First-principles data

amorphous Ge12Te88 oxide
functional: r2SCAN+rVV10
remark: a learned potential made the glass
density: 5.465 g/cm³
Young's modulus: 45.4 GPa
mean coordination of the cations: 4.19
mean bond length: 1.950 Å
formation energy: -1.16 eV/atom

amorphous As33Ge6Se61
functional: r2SCAN with HSE06's shift
remark: a learned potential made the glass; this method failed a lab check: Tauc gap, between like materials
calculated Tauc gap: 1.65 eV

amorphous B43K26Si22Al9 oxide
functional: r2SCAN with HSE06's shift
remark: a learned potential made the glass
calculated Tauc gap: 6.71 eV
refractive index at 633 nm: 1.487

melt-quenched amorphous HfO2-Ta2O5-Al2O3 (molar ratio 62.1:22.8:15.2)
functional: r2SCAN with HSE06's shift
remark: a learned potential made the glass
calculated Tauc gap: 4.90 eV
refractive index at 633 nm: 2.027

melt-quenched amorphous In2O3-Ga2O3-HfO2 (molar ratio 63.7:13.3:23)
functional: r²SCAN
remark: a learned potential made the glass
static dielectric constant: 16.9

amorphous Si21Te79
functional: r2SCAN with HSE06's shift
remark: a learned potential made the glass; this method failed a lab check: Tauc gap, between like materials
calculated Tauc gap: 0.889 eV

melt-quenched amorphous SnO2-In2O3-ZnO-WO3 (molar ratio 42.9:19:28.6:9.5)
functional: r2SCAN with HSE06's shift
remark: a learned potential made the glass
calculated Tauc gap: 2.88 eV
refractive index at 633 nm: 2.092

melt-quenched amorphous Si0.58H0.42 (ρ = 1.839 g/cm³)
functional: r2SCAN+rVV10
remark: a learned potential made the glass
Young's modulus: 51.4 GPa
mean coordination: 3.99
mean bond length: 2.343 Å
formation energy: 0.170 eV/atom
pressure: 1.1 GPa

melt-quenched amorphous Al2O3-La2O3-SiO2-TiO2 (molar ratio 44.2:32.7:14.2:8.8)
functional: a learned potential
density: 4.373 g/cm³
number density: 71.42 atoms/nm³
mean coordination of the cations: 5.34

melt-quenched amorphous SiO2-Al2O3-P2O5 (molar ratio 69.3:16.3:14.4)
functional: r2SCAN+rVV10
remark: a learned potential made the glass
density: 2.351 g/cm³
Young's modulus: 68.4 GPa
mean coordination of the cations: 4.05
mean bond length: 1.637 Å
formation energy: -2.87 eV/atom

melt-quenched amorphous Hf0.79Si0.21O1.8N0.14
functional: r2SCAN+rVV10
remark: a learned potential made the glass
density: 8.045 g/cm³
Young's modulus: 144 GPa
mean coordination of the cations: 5.79
mean bond length: 2.039 Å
formation energy: -3.40 eV/atom

melt-quenched amorphous SiO2-La2O3-CaO-Li2O (molar ratio 77.1:6.7:11.2:5)
functional: r2SCAN+rVV10
remark: a learned potential made the glass
density: 2.988 g/cm³
Young's modulus: 70.5 GPa
mean coordination of the cations: 4.49
mean bond length: 1.909 Å
formation energy: -3.08 eV/atom

melt-quenched amorphous HfO2-SiO2-Al2O3-MgO (molar ratio 57.1:25.4:5.8:11.6)
functional: r2SCAN with HSE06's shift
remark: a learned potential made the glass
calculated Tauc gap: 5.87 eV
refractive index at 633 nm: 1.872

melt-quenched amorphous Se52As40Ga8
functional: r2SCAN with HSE06's shift
remark: a learned potential made the glass
refractive index at 1550 nm: 2.929

melt-quenched amorphous Si0.7Y0.18Ca0.12O0.77N0.68
functional: r2SCAN+rVV10
remark: a learned potential made the glass
density: 3.312 g/cm³
Young's modulus: 124 GPa
mean coordination of the cations: 4.68
mean bond length: 1.979 Å
formation energy: -2.27 eV/atom

melt-quenched amorphous In2O3-Ga2O3-ZnO (38.7 mol% ZnO and 22.6 mol% Ga2O3, balance In2O3)
functional: r2SCAN with HSE06's shift
remark: a learned potential made the glass
refractive index at 633 nm: 2.063

melt-quenched amorphous Se71S21Ge8
functional: r2SCAN+rVV10
remark: a learned potential made the glass
density: 3.769 g/cm³
Young's modulus: 12.2 GPa
mean coordination: 2.16
mean bond length: 2.308 Å
formation energy: 0.0193 eV/atom

melt-quenched amorphous La2O3-ZrO2-Al2O3 (molar ratio 32.6:51.9:15.6)
functional: r²SCAN
remark: a learned potential made the glass
static dielectric constant: 21.7

amorphous As39Ge17Sb11Se33
functional: r2SCAN with HSE06's shift
remark: a learned potential made the glass
refractive index at 1550 nm: 3.586

melt-quenched amorphous Zr0.76Mg0.24O0.92N0.56
functional: r2SCAN+rVV10
remark: a learned potential made the glass
density: 5.120 g/cm³
Young's modulus: 148 GPa
mean coordination of the cations: 5.67
mean bond length: 2.130 Å
formation energy: -2.71 eV/atom

amorphous Nb35Si7Te58 oxide
functional: r2SCAN with HSE06's shift
remark: a learned potential made the glass
calculated Tauc gap: 3.67 eV
refractive index at 633 nm: 2.147

amorphous Ti67Ta22Ge11 oxide
functional: r²SCAN
remark: a learned potential made the glass
static dielectric constant: 23.5

amorphous Al40Hf36Sr24 oxide
functional: r2SCAN+rVV10
remark: a learned potential made the glass
density: 5.883 g/cm³
Young's modulus: 107 GPa
mean coordination of the cations: 5.62
mean bond length: 2.157 Å
formation energy: -3.45 eV/atom

amorphous B52N21H17Si10 at 1.729 g/cm³
functional: r2SCAN with HSE06's shift
remark: a learned potential made the glass; this method failed a lab check: refractive index
refractive index at 633 nm: 2.426